First-principles data

Calculations on In-site Hg (Hg(In)) in InSb (1 out of 16) with vdW-DF-C09 yield a substitutional energy of 0.6 eV.
With rVV10, we obtain for Sb substituting for Se (site 2 of 2) in NbSe2 (P63/mmc) (1 in 32) a substitutional energy of 1.8 eV.
With r²SCAN+D3(BJ)-ATM, we obtain for Se-site Cl (Cl(Se)) (next to 1 Si and 1 Sn) in monoclinic SnGe2SiSe8 (#3) (1 out of 16) a substitutional energy of -0.1 eV.
With DFT (r2SCAN), we obtain for W-site Ta (Ta(W)) in tetragonal GaRh9W2 (#123) (1 out of 8) a substitutional energy of -1.4 eV.
With DFT (LDA), we obtain for Hf-site Ta (Ta(Hf)) in orthorhombic HfZn2O4 (#55) (1 out of 4) (remark: doubtful: it includes the strain energy of another functional's geometry) a substitutional energy of 3.1 eV.
With MACE-MPA-0+D3(BJ) (machine-learned potential), we obtain for Ca-site In (In(Ca)) in CaO (1 out of 27) a substitutional energy of 3.6 eV.
Calculations on La-site Lu (Lu(La)) in orthorhombic InLaOSe2 (#39) (1 out of 8) with PET-OMat-S+D3(BJ) (machine-learned potential) yield a substitutional energy of 0.4 eV.
With DFT (r2SCAN), we obtain for Ti-site Zr (Zr(Ti)) (next to 6 N) in rhombohedral Al2Ti5CN2 (#166) (1 out of 20) a substitutional energy of 0.5 eV.
Calculations on Te-site Br (Br(Te)) (site 3 of 3) in triclinic Mo4S2Se3Te3 (#1) (1 out of 6) with r²SCAN+D3(BJ) yield a substitutional energy of 0.4 eV.
With PET-OMat-S (machine-learned potential), we obtain for Cd-site In (In(Cd)) (site 2 of 3) in trigonal CdMgS2 (#156) (1 out of 9) a substitutional energy of 0.7 eV.
Calculations on Si-site Bi (Bi(Si)) in cubic BaSi2 (1 out of 32) with DFT-PBEsol yield a substitutional energy of 0.6 eV.
With DFT-PBEsol, we obtain for Te-site Sb (Sb(Te)) in rhombohedral BiAgTe2 (#166) (1 out of 14) a substitutional energy of 0.6 eV.